Computed values

1. the reaction Ti(N(CH3)2)2N* → Ti(N(CH3)2)N* + N(CH3)2* on N/Ti-terminated TiN(100): RPBE//rev-vdW-DF2 (remark: this method puts whole depositions too far uphill) ΔE of reaction with adsorbates at infinite separation 1.34 eV
2. Ir (space group Fm-3m), P trapped at a vacancy: PBEsol on rescaled r2SCAN geometries (remark: not checked against measurements; the small cell strains the interstitial, raising its energy) log10 of the vacancy concentration per host atom required to trap 50% of the P at 100 °C -60.4, log10 of the vacancy concentration per host atom required to trap 50% of the P at 400 °C -34.5, log10 of the vacancy concentration per host atom required to trap 50% of the P at 800 °C -22.5
3. one CO molecule on free-standing monolayer h-BN with a four-atom hole (one N and its three neighbours) whose 6 rim atoms are replaced by O: r2SCAN+rVV10 zero-point energy correction at the permeation transition state relative to the free gas 0.059 eV
4. fluorinated (111)-oriented slab of bixbyite In<sub>2</sub>O<sub>3</sub> with 3.4 × 10¹⁴ fluorine atoms per cm², ligand transfer F* + SiHCl(CH3)2 → H* + SiFCl(CH3)2, which hands H to a top In atom (originally bonded to 3 O and 3 F), 1.78 nm^2 surface supercell: ωB97M-V//r2SCAN+rVV10 (remark: not checked against measurements) adsorption energy of the unreacted molecule (negative = exothermic) -0.53 eV, overall reaction energy, separated reactants to separated products 0.21 eV, reaction energy with products still adsorbed, relative to the separated reactants -0.49 eV, E<sub>des</sub> of the gaseous product 0.70 eV
5. aluminum: RPBE change in equilibrium volume relative to rev-vdW-DF2 1.6 %
6. OH-terminated α-cristobalite SiO<sub>2</sub>(101) bearing 4.9 single Si–OH groups per square nanometer, C atom (bonded to 3 H and Al; one of 2 alike) of intact adsorbed AlMe2(OiPr), surface coverage 0.61 nm⁻²: HSE06 ΔSCF on r2SCAN+rVV10 geometries (remark: not checked against measurements) C 1s binding energy shift relative to C bonded to 3 H and Al in gas-phase AlMe2(OiPr) -0.97 eV
7. Mo(110) + 5.4 Cl nm⁻² (terrace), etch step *MoOCl2 + *Cl → MoOCl3(g) (the Mo is an adatom, and takes Cl from the terrace), 1.12 nm^2 surface supercell: RPBE//r2SCAN+rVV10 (remark: not checked against measurements; the open-shell product is less sure; the saddle may be that of another motion) effective barrier including desorption, defined as the largest rise from any state to a later state 2.57 eV
8. H-transfer step NH<sub>3</sub>(ad) + hfac(ad) → NH<sub>2</sub>(ad) + hfacH(ad) on the (111) facet of Rh, Hhfac: hexafluoroacetylacetone (enol), hfac: hexafluoroacetylacetonate: optB88-vdW//rev-vdW-DF2 (remark: not checked against measurements) ΔE of reaction with adsorbates at infinite separation 0.24 eV